First-principles data

[r2SCAN+U] brown phase BaNd₂CuO₅: average Bader volume of Ba = 23.1 Å³, average Bader volume of Nd = 15.5 Å³, average Bader volume of Cu = 11.6 Å³, average Bader volume of O = 13.2 Å³
[r2SCAN+U+rVV10] Mg₃MnCl₈ (space group R3̄m, #166): average Bader volume of Mg = 5.4 Å³, average Bader volume of Mn = 11.1 Å³, average Bader volume of Cl = 29.9 Å³
[r²SCAN] Ba₃P₁₄ (space group P2₁/c, #14): average Bader volume of Ba = 28.5 Å³, average Bader volume of P = 25.4 Å³
[r²SCAN] Ag₃Sc₂SnSe₆ (space group C2/m, #12): average Bader volume of Ag = 19.5 Å³, average Bader volume of Sc = 11.1 Å³, average Bader volume of Sn = 19.6 Å³, average Bader volume of Se = 28.3 Å³
[r²SCAN] YZnSn₂ (space group P4/mmm, #123): average Bader volume of Y = 16.4 Å³, average Bader volume of Zn = 19.9 Å³, average Bader volume of Sn = 28.2 Å³
[r2SCAN+rVV10] C₁₀H₁₀N₂S₆Zn (space group C2/c, #15): average Bader volume of N = 13.9 Å³, average Bader volume of H = 6.5 Å³, average Bader volume of Zn = 12.7 Å³, average Bader volume of C = 11.1 Å³, average Bader volume of S = 27.9 Å³
[r2SCAN+U] GaMoO₂ (space group P2/c, #13): average Bader volume of Ga = 17.9 Å³, average Bader volume of Mo = 12.1 Å³, average Bader volume of O = 11.8 Å³
[r2SCAN+rVV10] KLi₂LaI₆ (space group R3, #146): average Bader volume of K = 22.4 Å³, average Bader volume of Li = 4.4 Å³, average Bader volume of La = 23.7 Å³, average Bader volume of I = 53.5 Å³